PBE predicts that HgCdSe<sub>2</sub> in P-4m2, #115 (remark: doubtful) has a modulus of rigidity (Hill average) of 13.10 GPa, an E<sub>Hill</sub> of 35.65 GPa, a C<sub>11</sub> of 64.63 GPa, a C<sub>12</sub> of 26.27 GPa, a C<sub>13</sub> of 37.79 GPa and a C<sub>33</sub> of 52.29 GPa.

MACE-MPA-0 (machine-learned potential) predicts that Ga<sub>3</sub>P<sub>2</sub>As in P3m1, #156 (at the lattice parameters of In<sub>3</sub>P<sub>2</sub>As) has a modulus of rigidity (Hill average) of 27.36 GPa, an E<sub>Hill</sub> of 53.59 GPa, a C<sub>11</sub> of 55.31 GPa, a C<sub>12</sub> of -0.41 GPa, a C<sub>13</sub> of -3.91 GPa and a C<sub>33</sub> of 60.29 GPa.

PBE predicts that zinc-blende GaSb has a modulus of rigidity (Hill average) of 28.22 GPa, an E<sub>Hill</sub> of 69.97 GPa, a C<sub>11</sub> of 71.66 GPa, a C<sub>12</sub> of 31.34 GPa, a C<sub>44</sub> of 35.36 GPa and a Voigt-Reuss-Hill Poisson ratio ν<sub>VRH</sub> of 0.240. Experiment gives GaSb (F-43m) a shear modulus of 35.4 GPa (zincblende, isotropic polycrystal average), a Young's modulus of 85 GPa (polycrystal, 298 K), a C11 of 88.5 GPa (ZnS type, single crystal, adiabatic), a C12 of 40.27 GPa (zinc blende, 300 K), a C44 of 44.4 GPa and a Poisson's ratio of 0.3 (sphalerite).

MACE-MPA-0 (machine-learned potential) predicts that CuPt<sub>2</sub>Co in Pmmm, #47 has a modulus of rigidity (Hill average) of 82.80 GPa, an E<sub>Hill</sub> of 219.5 GPa, a Voigt-Reuss-Hill Poisson ratio ν<sub>VRH</sub> of 0.325, a v<sub>L</sub> (polycrystal) of 4.538 km s⁻¹, an aggregate shear-wave velocity V<sub>S</sub> of 2.309 km s⁻¹ and a Debye temperature from elastic wave velocities of 321.9 K.

EAM (force field) gives W in Im-3m a modulus of rigidity (Hill average) of 158.5 GPa, an E<sub>Hill</sub> of 405.9 GPa, a C<sub>11</sub> of 514.8 GPa, a C<sub>12</sub> of 204.8 GPa and a C<sub>44</sub> of 160.9 GPa. Measurements on it find a shear modulus of 157 GPa (polycrystal, 298 K), a Young's modulus of 407 GPa (wire), a C11 of 502 GPa (single crystal, 298 K), a C12 of 205 GPa (single crystal, 293 K) and a C44 of 151.4 GPa (single crystal).

PET-OMat-S+D3(BJ) (machine-learned potential) gives ZnGeN<sub>2</sub> in R3m, #160 a modulus of rigidity (Hill average) of 79.37 GPa, an E<sub>Hill</sub> of 202.2 GPa, a C<sub>11</sub> of 276.2 GPa, a C<sub>12</sub> of 99.13 GPa, a C<sub>13</sub> of 72.26 GPa and a C<sub>33</sub> of 302.1 GPa.

MACE-MPA-0 (machine-learned potential) predicts that SnSiO4 in C2221 (on the lattice of GeSiO4) has a modulus of rigidity (Hill average) of 14.43 GPa and an E<sub>Hill</sub> of 33.34 GPa.

PET-OMAD-S (machine-learned potential) gives Sn<sub>4</sub>Au<sub>3</sub>Pt in P2/m, #10 a modulus of rigidity (Hill average) of 28.42 GPa, an E<sub>Hill</sub> of 77.60 GPa, a Voigt-Reuss-Hill Poisson ratio ν<sub>VRH</sub> of 0.365, a v<sub>L</sub> (polycrystal) of 3.334 km s⁻¹, an aggregate shear-wave velocity V<sub>S</sub> of 1.536 km s⁻¹ and a Debye temperature from elastic wave velocities of 184.7 K.

PBEsol gives zinc-blende MgO a modulus of rigidity (Hill average) of 46.22 GPa, an E<sub>Hill</sub> of 123.1 GPa, a C<sub>11</sub> of 147.9 GPa, a C<sub>12</sub> of 108.9 GPa and a C<sub>44</sub> of 81.32 GPa. As measured, MgO (Fm-3m) has a Young's modulus of 303.4 GPa (ceramic). As measured, MgO (cubic, Fm-3m) has a shear modulus of 128 GPa (polycrystal, 293 K).

r2SCAN+rVV10 predicts that löllingite-type RuAs<sub>2</sub> has a modulus of rigidity (Hill average) of 121.8 GPa, an E<sub>Hill</sub> of 294.6 GPa, a Voigt-Reuss-Hill Poisson ratio ν<sub>VRH</sub> of 0.209, a v<sub>L</sub> (polycrystal) of 6.312 km s⁻¹ and an aggregate shear-wave velocity V<sub>S</sub> of 3.830 km s⁻¹.

MACE-MPA-0 (machine-learned potential) gives Ba2AsTaO6 in P4/mmm a modulus of rigidity (Hill average) of 65.03 GPa, an E<sub>Hill</sub> of 164.6 GPa, a C<sub>11</sub> of 236.8 GPa, a C<sub>12</sub> of 74.30 GPa, a C<sub>13</sub> of 76.71 GPa and a C<sub>33</sub> of 148.1 GPa.

SevenNet-0 (machine-learned potential) gives TaCoW2 in F-43m (remark: not the ground state) a modulus of rigidity (Hill average) of 40.86 GPa, an E<sub>Hill</sub> of 117.0 GPa, a C<sub>11</sub> of 319.1 GPa, a C<sub>12</sub> of 266.5 GPa, a C<sub>44</sub> of 54.93 GPa and a Voigt-Reuss-Hill Poisson ratio ν<sub>VRH</sub> of 0.431.

SevenNet-0 (machine-learned potential) predicts that AlInO3 in R32 has a modulus of rigidity (Hill average) of 74.64 GPa, an E<sub>Hill</sub> of 196.6 GPa, a C<sub>11</sub> of 305.9 GPa, a C<sub>12</sub> of 154.1 GPa, a C<sub>13</sub> of 111.6 GPa and a C<sub>33</sub> of 261.7 GPa.

vdW-DF-C09 predicts that GaN in P-6m2 (remark: doubtful: it relaxed to a cell whose proportions differ from the given one's by over 8%) has a modulus of rigidity (Hill average) of 49.09 GPa, an E<sub>Hill</sub> of 128.0 GPa, a C<sub>11</sub> of 380.2 GPa, a C<sub>12</sub> of 225.5 GPa and a C<sub>13</sub> of 34.59 GPa. In experiments on GaN (P63mc), the shear modulus is 118 GPa and the Young's modulus is 323 GPa (single crystal, 298 K).

SevenNet-l3i5 (machine-learned potential) gives TiNbSr<sub>2</sub>O<sub>6</sub> in P4/mmm, #123 a modulus of rigidity (Hill average) of 81.06 GPa, an E<sub>Hill</sub> of 208.6 GPa, a C<sub>11</sub> of 308.7 GPa, a C<sub>12</sub> of 95.08 GPa, a C<sub>13</sub> of 91.64 GPa and a C<sub>33</sub> of 294.2 GPa.

GFN1-xTB (tight binding) gives face-centered cubic Ag a modulus of rigidity (Hill average) of 23.40 GPa, an E<sub>Hill</sub> of 65.66 GPa, a C<sub>11</sub> of 132.6 GPa, a C<sub>12</sub> of 103.0 GPa, a C<sub>44</sub> of 31.79 GPa and a Voigt-Reuss-Hill Poisson ratio ν<sub>VRH</sub> of 0.403. In the lab, it shows a shear modulus of 30.3 GPa (293 K, isotropic aggregate), a Young's modulus of 75.8 GPa (fcc), a C11 of 124 GPa (A1, single crystal, 298 K, adiabatic), a C12 of 89.7 GPa (fcc, single crystal, 298 K), a C44 of 46 GPa (single crystal, 300 K) and a Poisson's ratio of 0.37 (fcc, annealed).